DFT results

DFT-HSE06 gives Pd$_8$As$_2$P (space group P$\bar{1}$) a density of states N(E) averaged over approximately E$_F$ ± 0.4 eV of 0.251 states/eV per atom. HSEsol predicts that Mn substituting for W in WMo5Al2 (space group P-4m2) (1 in 4) has a density of states N(E) averaged over approximately E$_F$ ± 0.4 eV of 0.378 states/eV per atom. DFT-r2SCAN gives Ru$_7$Sc$_4$Ge$_6$ (space group Im$\bar{3}$m) a density of states N(E) averaged over approximately E$_F$ ± 0.4 eV of 0.705 states/eV per atom. HSEsol predicts that a neutral Sr-on-Ti antisite in Sr2TiPd3As4 (space group P-4m2) (40-atom cell) has a density of states N(E) averaged over approximately E$_F$ ± 0.4 eV of 0.234 states/eV per atom. DFT-HSE06 predicts that the Ca$_\text{Pd}^{×}$ defect (4-fold site) in Pd$_3$PtCa$_2$Si$_4$ (space group P$\bar{4}$m2) (40-atom host supercell) has a density of states N(E) averaged over approximately E$_F$ ± 0.4 eV of 0.336 states/eV per atom. DFT-HSE06 predicts that the Ti$_\text{W}^{×}$ defect in WTi$_2$ (space group I4/mmm) (27-atom host supercell) has a density of states N(E) averaged over approximately E$_F$ ± 0.4 eV of 1.083 states/eV per atom. DFT-PBEsol predicts that Al$_3$Cu$_2$ (space group P$\bar{3}$m1) has a density of states N(E) averaged over approximately E$_F$ ± 0.4 eV of 0.265 states/eV per atom. BEEF-vdW predicts that the P$_\text{i}^{×}$ defect in tungsten diphosphide (space group C2/m) (36-atom host supercell) has a density of states N(E) averaged over approximately E$_F$ ± 0.4 eV of 0.320 states/eV per atom. DFT-PBEsol gives the Fe$_\text{Co}$ defect (next to 8 Co and 4 Ni) in Ni$_4$Co$_5$ (space group I4/mmm) (on 1 of 15 sublattice sites) a density of states N(E) averaged over approximately E$_F$ ± 0.4 eV of 1.101 states/eV per atom, a spin polarisation near the Fermi level of -58.14 %, a total magnetic moment per cell of 32.61 μ_B and a largest local spin magnetic moment μ$_{spin}$ of 2.560 μ_B. r²SCAN+rVV10 predicts that the Co$_\text{Ni}$ defect (9-fold site) in NiScMg (space group P31m) (on 1 of 9 sublattice sites) has a density of states N(E) averaged over approximately E$_F$ ± 0.4 eV of 0.773 states/eV per atom. v2-sregTM gives the Br$_\text{S}$ defect in silver(II) sulphate (space group P$\bar{1}$) (on 1 of 6 sublattice sites) a density of states N(E) averaged over approximately E$_F$ ± 0.4 eV of 0.327 states/eV per atom. DFT-PBEsol gives Cr$_2$MoZrC$_2$ (space group P4mm) a density of states N(E) averaged over approximately E$_F$ ± 0.4 eV of 0.608 states/eV per atom, a shear modulus (VRH average) of 146.0 GPa, a Hill-averaged Young's modulus of 369.1 GPa, a single-crystal elastic constant C11 of 430.1 GPa, a single-crystal elastic constant C12 of 235.2 GPa and a single-crystal elastic constant C13 of 128.4 GPa. DFT-r2SCAN predicts that Ge substituting for As in Ba2As (space group Pnma) (1 in 8) has a density of states N(E) averaged over approximately E$_F$ ± 0.4 eV of 0.686 states/eV per atom. DFT-r2SCAN gives the Na$_\text{Ni}$ defect in Cu3Au-type SnNi$_3$ (on 1 of 24 sublattice sites) a density of states N(E) averaged over approximately E$_F$ ± 0.4 eV of 0.677 states/eV per atom. AM05 gives the Co$_\text{Ni}$ defect (site 1 of 3) in Ni$_7$Ge (space group P$\bar{6}$m2) (doped with 7.14% cobalt) a density of states N(E) averaged over approximately E$_F$ ± 0.4 eV of 1.304 states/eV per atom, a spin polarisation near the Fermi level of -40.70 %, a total magnetic moment per cell of 6.231 μ_B and a largest local spin magnetic moment μ$_{spin}$ of 1.772 μ_B. DFT-r2SCAN gives Pt$_4$SrGe$_{12}$ (space group Im$\bar{3}$) a density of states N(E) averaged over approximately E$_F$ ± 0.4 eV of 0.479 states/eV per atom. vdW-DF3-opt1 predicts that the Co$_\text{Nb}^{×}$ defect (next to 3 Co, 9 Cu, 1 Nb and 3 Ta) in Cu$_2$Co$_2$NbTa (space group Cm) (36-atom host supercell) has a density of states N(E) averaged over approximately E$_F$ ± 0.4 eV of 1.114 states/eV per atom. DFT-r2SCAN predicts that V substituting for Ta (site 2 of 2) in HfZrTa2Se8 (space group Cm) (1 in 4) has a density of states N(E) averaged over approximately E$_F$ ± 0.4 eV of 0.321 states/eV per atom, a spin polarisation near the Fermi level of 25.19 %, a total magnetic moment per cell of 2.228 μ_B and a largest local spin magnetic moment μ$_{spin}$ of 1.951 μ_B. BEEF-vdW gives a neutral B vacancy in PuReB2 (space group Pnma) (32-atom cell) a density of states N(E) averaged over approximately E$_F$ ± 0.4 eV of 1.336 states/eV per atom, a spin polarisation near the Fermi level of -0.53 %, a total magnetic moment per cell of 0.293 μ_B and a largest local spin magnetic moment μ$_{spin}$ of 4.577 μ_B. DFT (LDA) predicts that the V$_\text{As}^{×}$ defect (4-fold site) in molybdenum diarsenide (space group Cmc2$_1$) (36-atom host supercell) has a density of states N(E) averaged over approximately E$_F$ ± 0.4 eV of 0.425 states/eV per atom. rMS-RPBEl predicts that the Ta$_\text{Zr}$ defect (site 2 of 2) in TiZr$_2$HfN$_4$ (space group P3m1) (on 1 of 8 sublattice sites) has a density of states N(E) averaged over approximately E$_F$ ± 0.4 eV of 0.298 states/eV per atom. r²SCAN+SOC gives a neutral Zn vacancy in ScZnIn2 (space group Cmcm) (32-atom cell) a density of states N(E) averaged over approximately E$_F$ ± 0.4 eV of 0.440 states/eV per atom. DFT-PBEsol predicts that the Ti$_\text{V}^{×}$ defect (site 2 of 2) in V$_2$TaTiO$_6$ (space group R3) (40-atom host supercell) has a density of states N(E) averaged over approximately E$_F$ ± 0.4 eV of 0.454 states/eV per atom, a spin polarisation near the Fermi level of 21.45 %, a total magnetic moment per cell of 12.92 μ_B and a largest local spin magnetic moment μ$_{spin}$ of 1.446 μ_B. GAM gives the Mo$_\text{Mn}$ defect (8-fold site) in Fe$_5$MnGe$_3$ (space group P$\bar{3}$1m) (on 1 of 4 sublattice sites) a density of states N(E) averaged over approximately E$_F$ ± 0.4 eV of 0.906 states/eV per atom, a spin polarisation near the Fermi level of -46.47 %, a total magnetic moment per cell of 48.77 μ_B and a largest local spin magnetic moment μ$_{spin}$ of 2.770 μ_B. DFT-HSE06 gives AlMn$_4$Ge (space group Pmc2$_1$) a density of states N(E) averaged over approximately E$_F$ ± 0.4 eV of 0.392 states/eV per atom, a spin polarisation near the Fermi level of -35.44 % and a largest local spin magnetic moment μ$_{spin}$ of 3.876 μ_B. DFT-r2SCAN gives N substituting for O (site 1 of 8) in Ti2TaNbO8 (space group Cm) (1 in 32) a density of states N(E) averaged over approximately E$_F$ ± 0.4 eV of 0.427 states/eV per atom. DFT-HSE06 gives the Ga$_\text{Ca}$ defect in Ru$_2$Ca$_2$O$_7$ (space group I4$_1$/amd) (on 1 of 8 sublattice sites) a density of states N(E) averaged over approximately E$_F$ ± 0.4 eV of 0.365 states/eV per atom. AM05 gives Pd substituting for Ru in Ta3Ru (space group Pm-3n) (1 in 8) a density of states N(E) averaged over approximately E$_F$ ± 0.4 eV of 0.629 states/eV per atom. DFT (LDA) gives GaTi$_2$C MAX phase a density of states N(E) averaged over approximately E$_F$ ± 0.4 eV of 0.380 states/eV per atom. DFT-HSE06 gives the V$_\text{Co}^{×}$ defect in Co$_3$LuB$_2$ (space group P6/mmm) (36-atom host supercell) a density of states N(E) averaged over approximately E$_F$ ± 0.4 eV of 0.293 states/eV per atom. vdW-DF gives the Fe$_\text{W}$ defect (site 1 of 2) in W$_3$NbSe$_8$ (space group Imm2) (on 1 of 6 sublattice sites) a density of states N(E) averaged over approximately E$_F$ ± 0.4 eV of 0.132 states/eV per atom. r²SCAN+SOC gives the Al$_\text{Ta}^{×}$ defect in Al$_3$Ta$_2$Hf$_4$C$_3$ (space group C2/c) (24-atom host supercell) a density of states N(E) averaged over approximately E$_F$ ± 0.4 eV of 0.327 states/eV per atom.